First-principles data

crystal	method	Cu-Cl distance in the transition state (breaking bond) [Å]	Al-Cl distance in the transition state (forming bond) [Å]	magnitude of the transition state's imaginary frequency (rigid slab) [cm-1]	net Bader charge on the adsorbate in the transition state [e]	zero-point correction to the forward barrier [eV]
Al(C2H5)2 + CuCl → Al(C2H5)2Cl + Cu reaction with all species adsorbed on Al-terminated θ-CuAl2(001)	rev-vdW-DF2	3.70	3.92	31	-1.57	0.00